{"formula": "cleavage of hydrogen from surface-bound CH3CH2CH3, with CH3CH2CH2 and H both staying adsorbed, on NbSi2(10-12) terminated by silicon", "xc": "rev-vdW-DF2", "remark": "this method missed its lab check", "activation barrier relative to the adsorbed reactant [eV]": 1.25, "apparent activation barrier, referenced to the gas-phase reactant [eV]": 0.94}
{"formula": "Mg-Zr co-doped wurtzite AlN with 25% Mg and 25% Zr on the cation sites", "case": "stress-free, one quasi-random Al24Mg12Zr12N48 cell", "xc": "r2SCAN+rVV10", "longitudinal acoustic velocity along c (open circuit) [km/s]": 7.80}